Computed values

Crystal & Symmetry & Functional & Result \\
\hline
Au3NbSeS2Te & Cm & DFT (PBEsol) & orientationally averaged effective hole mass (harmonic average) 0.398 m_0; Hill shear modulus 20.48 GPa; VRH Young's modulus 52.18 GPa; highest Γ-point phonon frequency of the simulation cell 374.4 1/cm; mixing enthalpy with respect to R3m Au₃NbSe₃Te and R3m Au₃NbS₃Te -1.897 meV atom⁻¹; ν (Hill average) 0.274 \\
InKS₂ & I4̄m2, #119 & mBJ & orientationally averaged effective hole mass (harmonic average) 1.520 m_0 \\
CdMgSb₄Si₂ & I4̄, #82 & PBEsol+D3(BJ) & orientationally averaged effective hole mass (harmonic average) 0.138 m_0 \\
BaAl2PbO6 & R-3 & DFT (r2SCAN) & orientationally averaged effective hole mass (harmonic average) 1.599 m_0 \\